Relaxed structures from a DFT study of the reaction O-H* + O-Sn(OH)3* → (O)2Sn(OH)2* + H2O (condensation; following O-H* + SnCl4 → O-SnCl3* + HCl and then O-SnCl3* + H2O → O-SnCl2(OH)* + HCl and then O-SnCl2(OH)* + H2O → O-SnCl(OH)2* + HCl and then O-SnCl(OH)2* + H2O → O-Sn(OH)3* + HCl; the grafted Sn is bonded to one O and two OH of the surface) on hydroxylated α-Al2O3(0001), with 15.3 bridging OH per nm²

They can include metastable forms, forms that only their symmetry keeps from distorting, and reference structures, such as a clean host or a free molecule. Many lattices were held, and may come from another functional. Learned potentials proposed many of the starting structures, and made any amorphous part.

A slab (49 Al, 2 Cl, 21 H, 85 O and 1 Sn atoms), relaxed in r2SCAN+rVV10 with the first 35 atoms held:
158
Lattice="12.5758 0 0 -6.2879 10.891 0 0 0 22.5" pbc="T T F"
Al 0.001 0 6
Al 8.085 1.556 6
Al 3.594 3.112 6
Al -0.897 4.668 6
Al 7.187 6.224 6
Al 2.696 7.78 6
Al -1.796 9.335 6
O 11.002 0.59 6.137
O 1.299 1.069 6.137
O 3.871 1.453 6.137
O 6.511 2.146 6.137
O 9.383 2.625 6.137
O -0.621 3.009 6.137
O 2.019 3.702 6.137
O 4.892 4.181 6.137
O 7.464 4.565 6.137
O -2.472 5.258 6.137
O 0.401 5.737 6.137
O 2.972 6.121 6.137
O 5.612 6.814 6.137
O -4.091 7.293 6.137
O -1.519 7.677 6.137
O 1.121 8.369 6.137
O 3.994 8.848 6.137
O 6.565 9.233 6.137
O -3.37 9.925 6.137
O -0.498 10.404 6.137
O 2.074 10.789 6.137
Al 5.391 1.038 7.002
Al 0.899 2.594 7.002
Al 8.984 4.149 7.002
Al 4.492 5.705 7.002
Al 0.001 7.261 7.002
Al -4.491 8.817 7.002
Al 3.594 10.373 7.002
Al 2.695 0.517 7.279
Al 10.78 2.073 7.279
Al 6.291 3.63 7.279
Al 1.796 5.187 7.274
Al -2.695 6.744 7.278
Al 5.392 8.299 7.281
Al 0.899 9.857 7.279
O 4.277 0.069 8.279
O 6.789 0.561 8.278
O 9.6 0.932 8.277
O -0.213 1.618 8.279
O 2.297 2.111 8.27
O 5.11 2.489 8.278
O 7.87 3.179 8.281
O 10.381 3.67 8.276
O 0.614 4.043 8.273
O 3.38 4.736 8.276
O 5.89 5.225 8.279
O 8.701 5.599 8.279
O -1.118 6.293 8.271
O 1.398 6.786 8.275
O 4.207 7.153 8.279
O 6.972 7.844 8.279
O -3.093 8.339 8.276
O -0.285 8.714 8.28
O 2.477 9.404 8.28
O 4.991 9.892 8.278
O -4.774 10.264 8.276
Al 3.598 3.105 9.135
Al -0.905 4.668 9.141
Al 2.694 7.785 9.147
Al 8.089 1.557 9.155
Al 7.192 6.224 9.152
Al -1.804 9.34 9.155
Al -6.283 10.882 9.157
Al 5.392 1.037 9.615
Al 0.896 2.571 9.6
Al 8.983 4.152 9.615
Al 4.499 5.707 9.601
Al -0.016 7.283 9.594
Al -4.489 8.818 9.615
Al 3.596 10.375 9.611
O 2.218 3.592 10.422
O 0.197 5.643 10.42
O 8.366 0.128 10.46
O 11.19 0.477 10.465
O 1.117 0.95 10.459
O 3.867 1.673 10.46
O 6.698 2.039 10.469
O 9.204 2.524 10.469
O -0.61 3.231 10.458
O 4.697 4.08 10.475
O 7.463 4.791 10.467
O -2.28 5.14 10.472
O 2.958 6.338 10.458
O 5.799 6.703 10.458
O 8.304 7.183 10.467
O -1.524 7.9 10.463
O 1.304 8.251 10.476
O 3.807 8.733 10.459
O 6.566 9.451 10.466
O -3.181 9.812 10.469
O -0.675 10.295 10.463
Al 1.758 5.168 11.232
Al 2.7 0.508 11.425
Al 10.789 2.071 11.397
Al 6.295 3.633 11.405
Al -2.689 6.733 11.399
Al 5.395 8.294 11.401
Al 0.912 9.869 11.391
Al 12.559 0.014 11.726
Al 8.072 1.588 11.726
Al 3.583 3.105 11.693
Al -0.875 4.656 11.719
Al 7.164 6.245 11.715
Al 2.692 7.809 11.724
Al -1.797 9.344 11.72
O 2.434 2.025 12.547
O -1.266 6.217 12.549
O 4.212 7.302 12.54
O 6.945 0.453 12.606
O 9.61 1.11 12.57
O -0.413 1.541 12.616
H 0.342 2.155 12.643
O 5.107 2.677 12.565
O 7.661 3.106 12.629
O -1.999 3.552 12.628
O 0.691 4.301 12.559
O 3.171 4.7 12.607
O 6.016 5.126 12.591
H 3.938 5.32 12.637
O 8.693 5.776 12.596
O 6.764 7.762 12.622
O -2.936 8.219 12.603
O -0.244 8.879 12.575
O 2.281 9.327 12.611
O 5.129 9.775 12.592
O -4.77 10.44 12.585
O -2.214 10.854 12.625
H 4.805 0.601 12.68
H 8.405 3.732 12.678
O 1.545 6.678 12.663
H 0.632 7.047 12.657
H 7.504 8.394 12.65
H 3.043 9.933 12.654
H 7.327 0.18 13.445
H 9.778 1.362 13.479
H 2.433 2.062 13.516
H 5.253 2.843 13.496
H -1.593 3.265 13.454
H 6.329 4.879 13.466
H -1.377 6.129 13.503
H 8.748 6.106 13.495
H 4.319 7.395 13.492
H -2.622 8.054 13.495
H -0.113 9.17 13.479
H 5.444 9.502 13.457
H -4.602 10.721 13.487
Sn 1.659 5.017 14.156
O 2.001 3.217 14.962
Cl -0.244 5.741 15.45
Cl 3.285 6.203 15.452
H 2.291 3.3 15.877

A slab (49 Al, 1 Cl, 22 H, 86 O and 1 Sn atoms), relaxed in r2SCAN+rVV10 with the first 35 atoms held:
159
Lattice="12.5758 0 0 -6.2879 10.891 0 0 0 22.5" pbc="T T F"
Al 0.001 0 6
Al 8.085 1.556 6
Al 3.594 3.112 6
Al -0.897 4.668 6
Al 7.187 6.224 6
Al 2.696 7.78 6
Al -1.796 9.335 6
O 11.002 0.59 6.137
O 1.299 1.069 6.137
O 3.871 1.453 6.137
O 6.511 2.146 6.137
O 9.383 2.625 6.137
O -0.621 3.009 6.137
O 2.019 3.702 6.137
O 4.892 4.181 6.137
O 7.464 4.565 6.137
O -2.472 5.258 6.137
O 0.401 5.737 6.137
O 2.972 6.121 6.137
O 5.612 6.814 6.137
O -4.091 7.293 6.137
O -1.519 7.677 6.137
O 1.121 8.369 6.137
O 3.994 8.848 6.137
O 6.565 9.233 6.137
O -3.37 9.925 6.137
O -0.498 10.404 6.137
O 2.074 10.789 6.137
Al 5.391 1.038 7.002
Al 0.899 2.594 7.002
Al 8.984 4.149 7.002
Al 4.492 5.705 7.002
Al 0.001 7.261 7.002
Al -4.491 8.817 7.002
Al 3.594 10.373 7.002
Al 2.695 0.517 7.279
Al 10.78 2.073 7.279
Al 6.291 3.631 7.279
Al 1.797 5.186 7.273
Al -2.695 6.744 7.278
Al 5.392 8.299 7.28
Al 0.899 9.857 7.278
O 4.277 0.069 8.28
O 6.789 0.561 8.277
O 9.6 0.932 8.277
O -0.213 1.617 8.278
O 2.297 2.111 8.27
O 5.109 2.49 8.28
O 7.87 3.179 8.28
O 10.38 3.67 8.276
O 0.615 4.042 8.271
O 3.381 4.735 8.276
O 5.89 5.226 8.28
O 8.702 5.599 8.28
O -1.119 6.294 8.27
O 1.399 6.786 8.272
O 4.208 7.153 8.279
O 6.973 7.844 8.28
O -3.093 8.339 8.278
O -0.285 8.714 8.28
O 2.478 9.403 8.28
O 4.991 9.891 8.278
O -4.773 10.263 8.277
Al 3.597 3.106 9.137
Al -0.903 4.668 9.14
Al 2.694 7.783 9.145
Al 8.088 1.557 9.153
Al 7.193 6.224 9.154
Al -1.804 9.34 9.156
Al -6.282 10.882 9.156
Al 5.39 1.037 9.615
Al 0.895 2.571 9.6
Al 8.984 4.153 9.616
Al 4.499 5.707 9.601
Al -0.018 7.281 9.593
Al -4.488 8.816 9.617
Al 3.596 10.374 9.61
O 2.22 3.593 10.421
O 0.197 5.641 10.41
O 8.365 0.127 10.458
O 11.19 0.474 10.464
O 1.117 0.951 10.46
O 3.867 1.674 10.465
O 6.697 2.038 10.469
O 9.202 2.523 10.467
O -0.615 3.228 10.451
O 4.697 4.082 10.478
O 7.462 4.79 10.467
O -2.279 5.142 10.476
O 2.96 6.337 10.457
O 5.799 6.703 10.462
O 8.305 7.183 10.472
O -1.523 7.899 10.466
O 1.304 8.252 10.471
O 3.808 8.732 10.459
O 6.567 9.451 10.467
O -3.181 9.812 10.472
O -0.676 10.296 10.463
Al 1.753 5.168 11.23
Al 2.7 0.51 11.428
Al 10.787 2.068 11.392
Al 6.295 3.634 11.403
Al -2.685 6.73 11.412
Al 5.396 8.293 11.401
Al 0.912 9.866 11.385
Al 12.559 0.015 11.725
Al 8.07 1.586 11.723
Al 3.581 3.11 11.699
Al -0.881 4.654 11.719
Al 7.165 6.245 11.719
Al 2.693 7.806 11.718
Al -1.798 9.343 11.72
O 0.685 4.286 12.538
O 4.21 7.299 12.548
O 6.947 0.449 12.608
O 9.608 1.104 12.568
O -0.414 1.54 12.615
O 2.436 2.027 12.551
H 0.334 2.163 12.634
O 5.109 2.676 12.564
O 7.662 3.104 12.629
O -2.006 3.543 12.622
O 3.164 4.701 12.622
O 6.02 5.124 12.596
O 8.692 5.77 12.592
O -1.268 6.205 12.561
O 1.545 6.673 12.64
H 0.636 7.053 12.64
O 6.763 7.763 12.626
O -2.934 8.218 12.608
O -0.245 8.876 12.575
O 2.281 9.323 12.61
O 5.13 9.774 12.594
O -4.77 10.442 12.588
O -2.212 10.853 12.628
H 4.805 0.602 12.68
H 8.408 3.727 12.671
H 3.923 5.33 12.65
H 7.505 8.392 12.655
H 3.042 9.93 12.651
H 7.348 0.171 13.437
H -1.598 3.264 13.448
H 9.777 1.368 13.473
H 2.406 2.087 13.519
H 5.26 2.848 13.494
H 6.353 4.867 13.46
H 8.777 6.072 13.498
H -1.21 6.168 13.528
H 4.314 7.428 13.495
H -2.603 8.033 13.49
H -0.112 9.194 13.471
H 5.459 9.499 13.454
H -4.604 10.734 13.487
Sn 1.603 5.022 14.146
O 1.954 3.23 14.979
O -0.086 5.709 14.998
Cl 3.151 6.236 15.537
H 2.396 3.332 15.829
H 0.099 6.127 15.845

A slab (49 Al, 1 Cl, 22 H, 86 O and 1 Sn atoms), relaxed in r2SCAN+rVV10 with the first 35 atoms held:
159
Lattice="12.5758 0 0 -6.2879 10.891 0 0 0 22.5" pbc="T T F"
Al 0.001 0 6
Al 8.085 1.556 6
Al 3.594 3.112 6
Al -0.897 4.668 6
Al 7.187 6.224 6
Al 2.696 7.78 6
Al -1.796 9.335 6
O 11.002 0.59 6.137
O 1.299 1.069 6.137
O 3.871 1.453 6.137
O 6.511 2.146 6.137
O 9.383 2.625 6.137
O -0.621 3.009 6.137
O 2.019 3.702 6.137
O 4.892 4.181 6.137
O 7.464 4.565 6.137
O -2.472 5.258 6.137
O 0.401 5.737 6.137
O 2.972 6.121 6.137
O 5.612 6.814 6.137
O -4.091 7.293 6.137
O -1.519 7.677 6.137
O 1.121 8.369 6.137
O 3.994 8.848 6.137
O 6.565 9.233 6.137
O -3.37 9.925 6.137
O -0.498 10.404 6.137
O 2.074 10.789 6.137
Al 5.391 1.038 7.002
Al 0.899 2.594 7.002
Al 8.984 4.149 7.002
Al 4.492 5.705 7.002
Al 0.001 7.261 7.002
Al -4.491 8.817 7.002
Al 3.594 10.373 7.002
Al 2.694 0.517 7.279
Al 10.78 2.073 7.28
Al 6.291 3.631 7.279
Al 1.796 5.187 7.273
Al -2.695 6.744 7.278
Al 5.392 8.299 7.281
Al 0.899 9.857 7.278
O 4.277 0.069 8.279
O 6.789 0.561 8.278
O 9.6 0.932 8.277
O -0.214 1.618 8.28
O 2.297 2.111 8.27
O 5.11 2.489 8.278
O 7.871 3.179 8.281
O 10.381 3.67 8.277
O 0.614 4.043 8.273
O 3.381 4.735 8.274
O 5.891 5.226 8.279
O 8.702 5.599 8.28
O -1.119 6.293 8.271
O 1.397 6.786 8.273
O 4.208 7.154 8.278
O 6.972 7.844 8.28
O -3.094 8.339 8.277
O -0.286 8.714 8.278
O 2.479 9.403 8.28
O 4.991 9.892 8.28
O -4.774 10.263 8.277
Al 3.597 3.106 9.133
Al -0.904 4.668 9.143
Al 2.695 7.783 9.146
Al 8.089 1.556 9.154
Al 7.192 6.224 9.152
Al -1.804 9.34 9.154
Al -6.283 10.882 9.158
Al 5.391 1.037 9.614
Al 0.896 2.571 9.601
Al 8.985 4.152 9.615
Al 4.499 5.708 9.601
Al -0.016 7.282 9.592
Al -4.491 8.817 9.616
Al 3.597 10.373 9.612
O 2.217 3.594 10.421
O 0.196 5.641 10.419
O 2.958 6.338 10.448
O 8.367 0.128 10.46
O 11.189 0.475 10.467
O 1.117 0.95 10.46
O 3.866 1.673 10.46
O 6.698 2.038 10.468
O 9.205 2.524 10.47
O -0.608 3.23 10.461
O 4.699 4.079 10.471
O 7.463 4.791 10.467
O -2.28 5.139 10.477
O 5.798 6.703 10.462
O 8.304 7.183 10.468
O -1.524 7.899 10.463
O 1.304 8.256 10.468
O 3.807 8.731 10.464
O 6.565 9.45 10.47
O -3.182 9.811 10.47
O -0.677 10.296 10.461
Al 1.759 5.173 11.234
Al 2.699 0.509 11.427
Al 10.789 2.07 11.397
Al 6.295 3.633 11.401
Al -2.688 6.731 11.399
Al 5.392 8.29 11.412
Al 0.911 9.868 11.387
Al 12.558 0.012 11.728
Al 8.072 1.588 11.725
Al 3.583 3.104 11.69
Al -0.87 4.654 11.725
Al 7.164 6.244 11.715
Al 2.688 7.808 11.721
Al -1.799 9.344 11.719
O 2.435 2.026 12.547
O 4.202 7.299 12.546
O 6.946 0.453 12.606
O 9.609 1.111 12.572
O -0.412 1.54 12.618
H 0.342 2.155 12.643
O 5.109 2.674 12.56
O 7.661 3.106 12.629
O -1.995 3.55 12.633
O 0.695 4.303 12.571
O 3.183 4.698 12.598
O 6.017 5.124 12.591
H 3.948 5.318 12.625
O 8.694 5.775 12.597
O -1.264 6.216 12.554
O 1.537 6.674 12.626
H 0.62 7.031 12.62
O 6.765 7.76 12.627
O -2.935 8.218 12.605
O -0.246 8.88 12.57
O 2.278 9.326 12.614
O 5.128 9.774 12.596
O -4.77 10.441 12.589
O -2.214 10.854 12.626
H 4.804 0.601 12.679
H 8.405 3.732 12.676
H 7.505 8.392 12.653
H 3.043 9.928 12.653
H 7.337 0.173 13.438
H 9.773 1.375 13.479
H 2.424 2.078 13.517
H 5.253 2.843 13.492
H -1.58 3.255 13.451
H 6.337 4.871 13.462
H -1.368 6.137 13.51
H 8.746 6.112 13.494
H 4.267 7.306 13.507
H -2.609 8.05 13.492
H -0.113 9.17 13.475
H 5.443 9.491 13.459
H -4.603 10.732 13.487
Sn 1.697 5.024 14.15
O 2.007 3.215 14.963
O 3.12 6.068 15.087
Cl -0.159 5.845 15.489
H 2.715 6.636 15.753
H 2.358 3.296 15.855

A slab (49 Al, 1 Cl, 22 H, 86 O and 1 Sn atoms), relaxed in r2SCAN+rVV10 with the first 35 atoms held:
159
Lattice="12.5758 0 0 -6.2879 10.891 0 0 0 22.5" pbc="T T F"
Al 0.001 0 6
Al 8.085 1.556 6
Al 3.594 3.112 6
Al -0.897 4.668 6
Al 7.187 6.224 6
Al 2.696 7.78 6
Al -1.796 9.335 6
O 11.002 0.59 6.137
O 1.299 1.069 6.137
O 3.871 1.453 6.137
O 6.511 2.146 6.137
O 9.383 2.625 6.137
O -0.621 3.009 6.137
O 2.019 3.702 6.137
O 4.892 4.181 6.137
O 7.464 4.565 6.137
O -2.472 5.258 6.137
O 0.401 5.737 6.137
O 2.972 6.121 6.137
O 5.612 6.814 6.137
O -4.091 7.293 6.137
O -1.519 7.677 6.137
O 1.121 8.369 6.137
O 3.994 8.848 6.137
O 6.565 9.233 6.137
O -3.37 9.925 6.137
O -0.498 10.404 6.137
O 2.074 10.788 6.137
Al 5.39 1.038 7.002
Al 0.899 2.594 7.002
Al 8.984 4.149 7.002
Al 4.492 5.705 7.002
Al 0.001 7.261 7.002
Al -4.49 8.817 7.002
Al 3.594 10.373 7.002
Al 2.694 0.517 7.279
Al 10.78 2.073 7.279
Al 6.291 3.631 7.279
Al 1.796 5.187 7.274
Al -2.695 6.744 7.279
Al 5.392 8.299 7.281
Al 0.898 9.857 7.278
O 4.277 0.069 8.281
O 6.788 0.561 8.278
O 9.6 0.932 8.277
O -0.213 1.617 8.278
O 2.297 2.111 8.271
O 5.109 2.49 8.28
O 7.87 3.179 8.281
O 10.38 3.67 8.276
O 0.615 4.042 8.271
O 3.381 4.735 8.276
O 5.89 5.226 8.28
O 8.702 5.599 8.28
O -1.119 6.294 8.27
O 1.399 6.786 8.273
O 4.207 7.153 8.279
O 6.973 7.844 8.281
O -3.093 8.339 8.278
O -0.286 8.714 8.28
O 2.478 9.403 8.28
O 4.991 9.891 8.278
O -4.773 10.263 8.277
Al 3.597 3.106 9.137
Al -0.903 4.668 9.141
Al 2.694 7.783 9.146
Al 8.088 1.557 9.153
Al 7.193 6.224 9.154
Al -1.804 9.34 9.156
Al -6.282 10.882 9.156
Al 5.39 1.037 9.615
Al 0.895 2.572 9.601
Al 8.984 4.153 9.616
Al 4.499 5.707 9.602
Al -0.018 7.281 9.594
Al -4.488 8.816 9.617
Al 3.596 10.374 9.61
O 2.22 3.593 10.421
O 0.197 5.641 10.411
O 8.365 0.127 10.459
O 11.19 0.474 10.464
O 1.117 0.951 10.46
O 3.867 1.675 10.465
O 6.697 2.038 10.47
O 9.202 2.523 10.467
O -0.615 3.228 10.451
O 4.696 4.082 10.479
O 7.462 4.79 10.467
O -2.279 5.142 10.476
O 2.96 6.337 10.457
O 5.798 6.703 10.462
O 8.305 7.183 10.472
O -1.523 7.9 10.466
O 1.304 8.252 10.472
O 3.808 8.732 10.46
O 6.567 9.451 10.467
O -3.181 9.812 10.472
O -0.676 10.296 10.463
Al 1.753 5.168 11.232
Al 2.7 0.51 11.428
Al 10.787 2.068 11.393
Al 6.295 3.634 11.403
Al -2.685 6.73 11.413
Al 5.395 8.293 11.401
Al 0.912 9.866 11.385
Al 12.559 0.015 11.725
Al 8.071 1.586 11.724
Al 3.581 3.111 11.699
Al -0.881 4.654 11.719
Al 7.165 6.246 11.719
Al 2.693 7.806 11.719
Al -1.798 9.343 11.72
O 0.684 4.285 12.54
O 4.21 7.299 12.549
O 6.947 0.449 12.608
O 9.608 1.104 12.568
O -0.414 1.54 12.614
O 2.436 2.027 12.551
H 0.335 2.162 12.633
O 5.108 2.677 12.565
O 7.662 3.104 12.629
O -2.006 3.543 12.622
O 3.163 4.701 12.622
O 6.021 5.124 12.596
O 8.693 5.77 12.592
O -1.268 6.205 12.561
O 1.544 6.673 12.641
H 0.636 7.052 12.64
O 6.762 7.763 12.626
O -2.935 8.218 12.608
O -0.245 8.876 12.576
O 2.281 9.323 12.611
O 5.13 9.774 12.594
O -4.77 10.442 12.588
O -2.212 10.853 12.628
H 4.805 0.602 12.68
H 8.409 3.727 12.671
H 3.921 5.331 12.651
H 7.505 8.392 12.654
H 3.042 9.93 12.651
H 7.347 0.172 13.438
H -1.598 3.264 13.449
H 9.779 1.367 13.473
H 2.406 2.087 13.519
H 5.26 2.848 13.495
H 6.353 4.867 13.461
H 8.778 6.07 13.499
H -1.211 6.168 13.528
H 4.315 7.429 13.496
H -2.609 8.036 13.492
H -0.112 9.193 13.471
H 5.46 9.5 13.454
H -4.605 10.734 13.487
Sn 1.601 5.021 14.148
O 1.952 3.231 14.983
O -0.088 5.709 15
Cl 3.148 6.233 15.541
H 2.403 3.335 15.828
H 0.1 6.129 15.846

A slab (49 Al, 23 H, 87 O and 1 Sn atoms), relaxed in r2SCAN+rVV10 with the first 35 atoms held:
160
Lattice="12.5758 0 0 -6.2879 10.891 0 0 0 22.5" pbc="T T F"
Al 0.001 0 6
Al 8.085 1.556 6
Al 3.594 3.112 6
Al -0.897 4.668 6
Al 7.187 6.224 6
Al 2.696 7.78 6
Al -1.796 9.335 6
O 11.002 0.59 6.137
O 1.299 1.069 6.137
O 3.871 1.453 6.137
O 6.511 2.146 6.137
O 9.383 2.625 6.137
O -0.621 3.009 6.137
O 2.019 3.702 6.137
O 4.892 4.181 6.137
O 7.464 4.565 6.137
O -2.472 5.258 6.137
O 0.401 5.737 6.137
O 2.972 6.121 6.137
O 5.612 6.814 6.137
O -4.091 7.293 6.137
O -1.519 7.677 6.137
O 1.121 8.369 6.137
O 3.994 8.848 6.137
O 6.565 9.233 6.137
O -3.37 9.925 6.137
O -0.498 10.404 6.137
O 2.074 10.788 6.137
Al 5.39 1.038 7.002
Al 0.899 2.594 7.002
Al 8.984 4.149 7.002
Al 4.492 5.705 7.002
Al 0.001 7.261 7.002
Al -4.49 8.817 7.002
Al 3.594 10.373 7.002
Al 2.694 0.517 7.279
Al 10.78 2.073 7.28
Al 6.291 3.631 7.279
Al 1.796 5.187 7.273
Al -2.695 6.744 7.279
Al 5.392 8.299 7.282
Al 0.898 9.857 7.278
O 4.276 0.069 8.28
O 6.789 0.561 8.277
O 9.601 0.932 8.277
O -0.213 1.616 8.279
O 2.297 2.11 8.27
O 5.109 2.489 8.279
O 7.87 3.18 8.281
O 10.38 3.671 8.276
O 0.614 4.042 8.27
O 3.381 4.735 8.274
O 5.891 5.227 8.281
O 8.702 5.599 8.281
O -1.12 6.294 8.27
O 1.398 6.787 8.272
O 4.208 7.154 8.279
O 6.972 7.844 8.282
O -3.094 8.338 8.278
O -0.286 8.714 8.279
O 2.479 9.403 8.281
O 4.991 9.891 8.28
O -4.773 10.263 8.278
Al 3.596 3.106 9.135
Al -0.902 4.668 9.141
Al 2.694 7.782 9.146
Al 8.089 1.557 9.152
Al 7.193 6.224 9.155
Al -1.805 9.34 9.155
Al -6.282 10.881 9.159
Al 5.39 1.038 9.614
Al 0.896 2.571 9.6
Al 8.986 4.154 9.616
Al 4.498 5.708 9.602
Al -0.017 7.281 9.592
Al -4.49 8.815 9.619
Al 3.597 10.372 9.611
O 2.22 3.591 10.417
O 0.197 5.641 10.409
O 8.366 0.128 10.458
O 11.19 0.475 10.468
O 1.117 0.951 10.462
O 3.866 1.673 10.463
O 6.698 2.038 10.468
O 9.203 2.524 10.467
O -0.613 3.227 10.453
O 4.699 4.081 10.474
O 7.464 4.791 10.467
O -2.278 5.142 10.478
O 2.958 6.337 10.451
O 5.797 6.702 10.468
O 8.305 7.183 10.474
O -1.522 7.898 10.468
O 1.303 8.255 10.467
O 3.808 8.731 10.464
O 6.565 9.45 10.472
O -3.182 9.811 10.472
O -0.677 10.296 10.461
Al 1.755 5.167 11.232
Al 2.701 0.51 11.428
Al 10.788 2.07 11.392
Al 6.294 3.634 11.4
Al -2.684 6.729 11.413
Al 5.39 8.291 11.414
Al 0.911 9.867 11.382
Al 12.559 0.014 11.729
Al 8.071 1.587 11.722
Al 3.582 3.11 11.694
Al -0.874 4.656 11.719
Al 7.164 6.246 11.72
Al 2.688 7.805 11.719
Al -1.799 9.343 11.719
O 0.689 4.292 12.543
O 6.948 0.451 12.608
O 9.609 1.108 12.57
O -0.408 1.545 12.62
O 2.438 2.028 12.553
H 0.341 2.168 12.618
O 5.11 2.674 12.56
O 7.664 3.105 12.629
O -2.004 3.546 12.622
O 3.168 4.692 12.609
O 6.025 5.121 12.601
H 3.924 5.322 12.646
O 8.693 5.771 12.596
O -1.265 6.205 12.569
O 1.532 6.679 12.626
H 0.62 7.047 12.613
O 4.198 7.3 12.556
O 6.763 7.762 12.632
O -2.931 8.216 12.612
O -0.246 8.88 12.574
O 2.277 9.327 12.608
O 5.13 9.777 12.6
H 3.042 9.929 12.649
O -4.768 10.44 12.588
O -2.213 10.853 12.628
H 4.803 0.603 12.681
H 8.412 3.728 12.667
H 7.505 8.392 12.655
H 7.355 0.167 13.432
H -1.591 3.268 13.446
H 6.382 4.844 13.449
H 9.769 1.383 13.473
H 2.406 2.108 13.52
H 5.251 2.839 13.493
H -1.219 6.13 13.535
H 8.775 6.088 13.497
H 4.242 7.358 13.516
H -2.581 8.025 13.485
H -0.11 9.204 13.467
H 5.45 9.488 13.459
H -4.587 10.728 13.485
Sn 1.63 5.054 14.145
O 2.123 3.305 15.035
O -0.103 5.595 15.042
O 2.923 6.227 15.125
H 1.454 3.051 15.678
H 3.361 5.689 15.794
H 0.086 6.148 15.808

A slab (49 Al, 23 H, 87 O and 1 Sn atoms), relaxed in r2SCAN+rVV10 with the first 35 atoms held:
160
Lattice="12.5758 0 0 -6.2879 10.891 0 0 0 22.5" pbc="T T F"
Al 0.001 0 6
Al 8.085 1.556 6
Al 3.594 3.112 6
Al -0.897 4.668 6
Al 7.187 6.224 6
Al 2.696 7.78 6
Al -1.796 9.335 6
O 11.002 0.59 6.137
O 1.299 1.069 6.137
O 3.871 1.453 6.137
O 6.511 2.146 6.137
O 9.383 2.625 6.137
O -0.621 3.009 6.137
O 2.019 3.702 6.137
O 4.892 4.181 6.137
O 7.464 4.565 6.137
O -2.472 5.258 6.137
O 0.401 5.737 6.137
O 2.972 6.121 6.137
O 5.612 6.814 6.137
O -4.091 7.293 6.137
O -1.519 7.677 6.137
O 1.121 8.369 6.137
O 3.994 8.848 6.137
O 6.565 9.233 6.137
O -3.37 9.925 6.137
O -0.498 10.404 6.137
O 2.074 10.788 6.137
Al 5.39 1.038 7.002
Al 0.899 2.594 7.002
Al 8.984 4.149 7.002
Al 4.492 5.705 7.002
Al 0.001 7.261 7.002
Al -4.49 8.817 7.002
Al 3.594 10.373 7.002
Al 2.694 0.517 7.279
Al 10.78 2.073 7.28
Al 6.291 3.631 7.279
Al 1.796 5.187 7.273
Al -2.695 6.744 7.279
Al 5.392 8.299 7.282
Al 0.898 9.857 7.278
O 4.277 0.069 8.28
O 6.789 0.561 8.278
O 9.601 0.932 8.277
O -0.213 1.616 8.279
O 2.297 2.11 8.27
O 5.109 2.489 8.279
O 7.87 3.18 8.281
O 10.38 3.671 8.276
O 0.614 4.042 8.271
O 3.381 4.735 8.274
O 5.89 5.227 8.281
O 8.702 5.599 8.281
O -1.12 6.294 8.27
O 1.398 6.787 8.272
O 4.208 7.154 8.279
O 6.972 7.844 8.282
O -3.094 8.338 8.278
O -0.287 8.714 8.279
O 2.479 9.403 8.281
O 4.991 9.892 8.28
O -4.774 10.263 8.278
Al 3.596 3.106 9.135
Al -0.903 4.668 9.141
Al 2.694 7.782 9.146
Al 8.089 1.557 9.152
Al 7.192 6.224 9.155
Al -1.804 9.34 9.155
Al -6.282 10.881 9.159
Al 5.39 1.038 9.614
Al 0.895 2.571 9.6
Al 8.986 4.154 9.616
Al 4.498 5.708 9.602
Al -0.017 7.281 9.592
Al -4.49 8.816 9.618
Al 3.597 10.372 9.611
O 2.219 3.591 10.418
O 0.197 5.641 10.41
O 8.366 0.128 10.458
O 11.19 0.475 10.468
O 1.117 0.951 10.462
O 3.866 1.673 10.463
O 6.697 2.038 10.469
O 9.203 2.524 10.468
O -0.613 3.227 10.453
O 4.698 4.081 10.474
O 7.463 4.791 10.467
O -2.278 5.143 10.478
O 2.958 6.337 10.451
O 5.796 6.702 10.468
O 8.305 7.183 10.474
O -1.522 7.898 10.468
O 1.303 8.256 10.467
O 3.808 8.731 10.464
O 6.565 9.45 10.472
O -3.181 9.811 10.472
O -0.677 10.296 10.462
Al 1.755 5.167 11.234
Al 2.701 0.51 11.427
Al 10.788 2.07 11.393
Al 6.294 3.634 11.4
Al -2.684 6.729 11.413
Al 5.39 8.291 11.414
Al 0.911 9.868 11.382
Al 12.559 0.014 11.728
Al 8.071 1.587 11.722
Al 3.581 3.111 11.694
Al -0.874 4.656 11.72
Al 7.164 6.246 11.72
Al 2.687 7.806 11.719
Al -1.799 9.343 11.719
O 0.689 4.292 12.544
O 6.947 0.452 12.608
O 9.609 1.108 12.57
O -0.408 1.544 12.62
O 2.437 2.028 12.553
H 0.341 2.168 12.62
O 5.109 2.674 12.56
O 7.664 3.105 12.629
O -2.004 3.546 12.622
O 3.168 4.692 12.61
O 6.025 5.121 12.601
H 3.923 5.323 12.647
O 8.693 5.771 12.595
O -1.265 6.205 12.569
O 1.532 6.678 12.625
H 0.619 7.044 12.611
O 4.198 7.3 12.555
O 6.763 7.762 12.632
O -2.931 8.216 12.612
O -0.246 8.88 12.574
O 2.277 9.327 12.608
O 5.13 9.777 12.599
H 3.041 9.929 12.649
O -4.768 10.439 12.587
O -2.213 10.853 12.628
H 4.803 0.603 12.68
H 8.411 3.728 12.666
H 7.504 8.392 12.655
H 7.353 0.168 13.432
H -1.594 3.27 13.448
H 6.382 4.844 13.449
H 9.769 1.382 13.474
H 2.414 2.099 13.52
H 5.25 2.84 13.493
H -1.217 6.13 13.535
H 8.776 6.086 13.497
H 4.24 7.357 13.516
H -2.579 8.024 13.484
H -0.109 9.202 13.467
H 5.447 9.49 13.459
H -4.587 10.722 13.485
Sn 1.629 5.054 14.146
O 2.124 3.309 15.042
O -0.102 5.599 15.044
O 2.923 6.231 15.123
H 1.45 3.054 15.681
H 3.359 5.695 15.795
H 0.089 6.158 15.804
